Simulation summary

Sn_Al substitutional defect at the Σ5 (310)[001] symmetric tilt GB in CuAl2 (θ), Al-site substitution at the site of greatest compression, GB area per solute 0.91 nm²
functional: DFT-r2SCAN
remark: not checked against measurements
segregation energy relative to a substitutional site in bulk CuAl2 (negative = favorable segregation): 0.64 eV

Si substituting for Al at the coincidence interface of Al-terminated θ-CuAl2(001) with O-terminated α-quartz SiO2(0001), one solute atom per 1.08 nm², with SiO2 strained 3.5% and -0.4% to fit a 3:5 surface-cell match at 15° rotation
functional: DFT-r2SCAN
remark: not checked against measurements; an idealized interface, with no sites tried inside the SiO2; the partner has distorted
ΔE_seg for the lowest-energy segregation site, bulk CuAl2 substitutional reference (negative = attractive): -0.44 eV